First-principles data

Crystal  Symmetry  System  Theory  Remark  Highest-frequency Γ mode without LO–TO splitting [cm^-1]
MgPt5  Cmmm  +1.5% uniaxial strain along [100]  EAM (force field)  without LO-TO splitting  371
MnP-type platinum monogermanide  -  (100) plane strained biaxially by +0.75%  PBEsol  without LO-TO splitting  249